Computed values

crystal; space group; case; theory; avg. 1NN radial relaxation around the defect (+ outward, − inward) [Å]; largest displacement of a host atom [Å]
YMnSi; Pnma, no. 62; Vac_Mn× center, 24 atoms/cell; r2SCAN; 0.096; 0.235